First-principles data

Task: estimate the DD-PBE0 on HSE06 geometries result for C on N's site next to Ge on Al's site in wurtzite AlN [P63mc] (charge -1, spin 1/2, about Cs symmetry, nucleus: Al with 4 N at 1.85 to 1.91 Å, 3.16 Å from the atom with the most spin, mean of 2 alike) (remark: this charge is never the stable one).
Answer: ²⁷Al nuclear quadrupole coupling constant (NQCC) -2.85 MHz and ∫(ρ↑ − ρ↓) dV over the atom's Voronoi cell 0.009 electrons

Q: What does DD-PBE0 on HSE06 geometries give for a hafnium–carbon defect pair (Hf_Al–C_Al) in α-alumina (charge +1, spin 1/2, about C3 symmetry, nucleus: Al with 6 O at 1.82 to 2.14 Å, 3.19 Å from the atom with the most spin, mean of 3 alike) (remark: this charge is never the stable one)?
A: The ²⁷Al nuclear quadrupole coupling constant (NQCC) is 5.27 MHz and the ∫(ρ↑ − ρ↓) dV over the atom's Voronoi cell is 0.006 electrons.